Calculated properties

Ag2Ta2C (R-3m, No. 166) / HSE06 / lowest ω_opt(Γ) (< 0 if imaginary) 62.06 1/cm
Zr2FeAl3 (P63/mmc) / MACE-MPA-0 (machine-learned potential) (remark: not the ground state) / lowest ω_opt(Γ) (< 0 if imaginary) 76.86 1/cm
Ce2O2Cl5 (Cmmm, No. 65) / MACE-MPA-0 (machine-learned potential) / lowest ω_opt(Γ) (< 0 if imaginary) 21.13 1/cm
Al7N2P2As3 (Cm, No. 8) / PBEsol / lowest ω_opt(Γ) (< 0 if imaginary) 74.17 1/cm
PbCu2RhSc4 (R-3m, No. 166) / PET-OMat-S (machine-learned potential) / lowest ω_opt(Γ) (< 0 if imaginary) 68.35 1/cm
ZnPt2Si2 (C2/m, No. 12) / PBEsol / lowest ω_opt(Γ) (< 0 if imaginary) 59.87 1/cm
ordered LiTaSe1.5S0.5 (P3m1, No. 156) / PBEsol / lowest ω_opt(Γ) (< 0 if imaginary) 41.02 1/cm / average high-frequency dielectric constant 12.40 / long-wavelength refractive index n_∞ averaged over polarisation directions 3.521
Ta3Co2Cu3 (P-62m) / MACE-MPA-0 (machine-learned potential) / lowest ω_opt(Γ) (< 0 if imaginary) 85.53 1/cm